Computed values

Compound & Space group & Functional & Unscreened plasma energy of free electrons [eV] & Least unscreened plasma energy over polarisations [eV] & Lowest plasmon [eV] & Plasmonic quality −ε1/ε2 at 633 nm & Sunlight absorbed by an opaque piece [%] & Daylight through a 10 nm film [%] \\
\hline
IrLaMg$_{3}$ & P2$_{1}$/m, No. 11 & r²SCAN & 3.11 & 2.75 & 10.58 & 0.38 & 36 & 26 \\